Simulation summary

* isolated slab with 8 metal-atom layers built from bulk ferroelectric Pca21 HfO₂ in the (110) orientation, polar axis c, 2×1 cell, bare: r2SCAN+rVV10 (remark: not checked against measurements) surface energy γ (mean of both faces) 2.07 J m-2, E_rel (reference: bulk monoclinic P21/c) 635.0 meV per cation, bulk energy of the parent phase with respect to monoclinic P21/c bulk 44.8 meV per cation, size of the vacuum-level shift from one face to the other 0.00 eV
* isolated slab with 8 metal-atom layers built from bulk ferroelectric Pca21 Hf₀.₅Zr₀.₅O₂ in the (101) orientation, polar axis c, Hf and Zr in alternate planes, at -1.5% biaxial strain, with 1 × (OH⁻ added on the positive face and H⁺ added on the negative face) per 36 Å² cell: one-shot HSE06 on r2SCAN+rVV10 orbitals and geometries (remark: not checked against measurements) surface energy γ (mean of both faces, relative to the equally strained crystal and free H2O at 0 K) 1.14 J m-2, energy relative to the bulk monoclinic (P21/c) phase without strain and free H2O at 0 K 403.6 meV per cation, excess energy of the equally strained parent bulk over the zero-strain bulk monoclinic polymorph (P21/c) 84.8 meV per cation
* freestanding (010)-oriented monoclinic ZrO₂ (P21/c) thin film with a thickness of 6 cation layers, with 1 × (O replaced by NH) on each face per 27 Å² cell: HSE06 on r2SCAN+rVV10 geometries (remark: not checked against measurements) surface energy γ (mean of both faces, relative to the crystal and free NH3 and H2O at 0 K) 1.98 J m-2, excess energy over the bulk monoclinic (P21/c) polymorph and free NH₃ and H₂O molecules at 0 K 552.2 meV per cation, reaction energy relative to the bare film per O replaced by NH, with NH₃ consumed and H₂O released (negative if favorable) 1.145 eV
* rhodium silicide Rh₂Si in Pnma, no. 62, (100) slab, outer planes as cut: Rh/Rh/Rh/Si at depths of 0.0/0.3/1.0/1.3 Å, axes: 5.5 × 3.9 × 7.4 Å: r2SCAN+rVV10//rev-vdW-DF2 (remark: not checked against measurements) surface energy γ (at mid-range chemical potentials) 2.89 J m-2
* TiN in Fm-3m, (501) surface, unreconstructed, vicinal to (100): RPBE on rescaled PBEsol geometries (remark: not checked against measurements) surface energy γ 1.31 J m-2
* nickel silicide Ni₂Si in Pnma, no. 62, (010) slab, axes: 5.0 × 3.7 × 7.0 Å: RPBE//rev-vdW-DF2 (remark: not checked against measurements) surface energy γ 1.72 J m-2
* unsupported (100) thin film of brookite-phase TiO₂ with 10 cation layers, indexed on a 9.2 × 5.4 × 5.1 Å cell, bare: LDA on r2SCAN+rVV10 geometries (remark: not checked against measurements) surface energy γ (mean of both faces) 1.21 J m-2, size of the vacuum-level shift from one face to the other 0.02 eV
* cobalt silicide CoSi in P2₁3, no. 198, (110) slab, outer planes as cut: CoSi/Si/Si/CoSi at depths of 0.0/0.6/1.0/1.6 Å: optB88-vdW//rev-vdW-DF2 (remark: not checked against measurements) surface energy γ (at mid-range chemical potentials) 2.30 J m-2
* HfSi in Pnma, (101) surface, outer planes as cut: Hf/Si/Si/Si at depths of 0.0/0.1/0.4/1.2 Å, axes: 6.9 × 3.8 × 5.2 Å: rev-vdW-DF2 (remark: not checked against measurements) surface energy γ (at mid-range chemical potentials) 1.98 J m-2, surface energy γ (Si-poor limit) 2.18 J m-2, surface energy γ (Si-rich limit) 1.79 J m-2
* Ni-Al compound NiAl in Pm-3m, no. 221, (3 2 -1) surface plane, unreconstructed, vicinal to (110): RPBE on rescaled PBEsol geometries (remark: not checked against measurements) surface energy γ 1.67 J m-2
* isolated slab of 8 cation layers cleaved from bulk α-Al₂O₃ (corundum, R-3c) along the (0001) plane, indexed on a 4.8 × 4.8 × 13.0 Å cell, at +2% biaxial strain, bare: one-shot HSE06 on r2SCAN+rVV10 orbitals and geometries (remark: not checked against measurements) surface energy γ (mean of both faces, relative to the equally strained crystal) 1.50 J m-2, energy relative to the bulk α (corundum, R-3c) phase without strain 267.0 meV per cation, energy of the equally strained crystal that it was cut from relative to the bulk α (corundum, R-3c) phase without strain 28.5 meV per cation
* a free-standing (11-20) film of 10 cation layers cut from wurtzite (P63mc) AlN, at -2% biaxial strain, bare: r2SCAN+rVV10 (remark: not checked against measurements) surface energy γ (mean of both faces, relative to the equally strained crystal) 2.87 J m-2, energy relative to the bulk wurtzite (P63mc) phase without strain 481.4 meV per cation, energy of the equally strained crystal that it was cut from relative to the bulk wurtzite (P63mc) phase without strain 22.2 meV per cation, size of the vacuum-level shift from one face to the other 0.00 eV
* free-standing rs-MgO(210) (bulk space group Fm-3m, thickness of 16 cation layers), bare: r2SCAN on r2SCAN+rVV10 geometries (remark: not checked against measurements) surface energy γ (mean of both faces) 1.87 J m-2, energy relative to the bulk rock salt (Fm-3m) phase 285.3 meV per cation, size of the vacuum-level shift from one face to the other 0.00 eV
* (221)-oriented Ir surface in Fm-3m, no. 225, unreconstructed, vicinal to (111): r2SCAN+rVV10 on rescaled PBEsol geometries (remark: not checked against measurements) surface energy γ 3.24 J m-2